| crystal | case | functional | remark | transition level above valence band of monoclinic HfO2 (+4/+3) [eV] |
|---|---|---|---|---|
| an O vacancy with added 2 H near the interface of monoclinic HfO2(001) on amorphous SiO2 | 5.9 Å into the monoclinic HfO2 from interface 1 | HISS | one site in one model; a metastable level in HSE06; the passivant doesn't stay bonded at the defect; the same calculation in HSE06 missed its lab check | 3.95 |